DFT results

revPBE gives the (110) surface of TiO2(B) in C2/m (10.7 Å film) a surface formation energy of 0.5 J m-2. In experiments on TiO2 (rutile, P42/mnm), the mean surface energy is 2.2 J/m² (anhydrous surface). PBEsol predicts that a (010) slab of orthorhombic intermetallic Fe2Co2PtNi in Amm2, orthorhombic (7.3 Å film) has a surface formation energy of 2.7 J m-2. EAM (force field) predicts that a (010) slab of orthorhombic ordered W0.5Mo0.5 in Cmme, orthorhombic (6.7 Å film) has a surface formation energy of 2.4 J m-2. r2SCAN predicts that the (001) surface of moganite (SiO2) in C2/c (10.3 Å film) has a surface formation energy of 2.4 J m-2. In experiments on SiO2 (phase not stated), the mean surface energy is 0.287 J/m² (surface free energy in vacuo). MACE-MPA-0 (machine-learned potential) predicts that a (100) slab of orthorhombic dinickel silicide (Ni2Si) in Pnma, orthorhombic (5.0 Å film) has a surface formation energy of 1.8 J m-2. PET-OMat-S (machine-learned potential) gives a (001) slab of orthorhombic intermetallic TiMo2 in Fmmm, orthorhombic (6.6 Å film) a surface formation energy of 2.8 J m-2. PBE predicts that a (100) slab of orthorhombic PtNiGeSi in Pmn21, orthorhombic (10.7 Å film) (remark: doubtful: it includes the strain energy of another functional's geometry) has a surface formation energy of 1.4 J m-2. PBE gives the (010) surface of Cd3SeTe2 in Imm2 (20.6 Å film) a surface formation energy of 0.2 J m-2. r2SCAN gives the (111) surface of NaTl-type LiZn in Fd-3m (3.6 Å film) (remark: doubtful: it includes the strain energy of another functional's geometry) a surface formation energy of 0.6 J m-2. PBEsol predicts that a (010) slab of monoclinic intermetallic PtAu3 in C2/m, monoclinic (7.1 Å film) has a surface formation energy of 1.5 J m-2. PBE predicts that the (100) surface of HfTiO4 in I-4m2 (5.9 Å film) has a surface formation energy of 0.7 J m-2. PET-OMat-S (machine-learned potential) predicts that a (100) slab of tetragonal ordered Sn0.5Si0.5O2 in P-421m, tetragonal (4.4 Å film) has a surface formation energy of 0.2 J m-2. PET-MAD-S 1.6 (machine-learned potential) gives a (010) slab of orthorhombic LiC (lithium carbide) in Immm, orthorhombic (7.2 Å film) a surface formation energy of 1.0 J m-2. PBE predicts that the (001) surface of InTaS2Se2 in P21/c (12.7 Å film) (remark: doubtful: it includes the strain energy of another functional's geometry) has a surface formation energy of 0.0 J m-2. LDA gives the (010) surface of AuCuIn8 in C222 (6.0 Å film) (remark: doubtful: it includes the strain energy of another functional's geometry) a surface formation energy of 0.6 J m-2. r²SCAN+rVV10 gives a (110) slab of zinc-blende scandium(III) nitride in F-43m, cubic (6.8 Å film) a surface formation energy of 1.9 J m-2.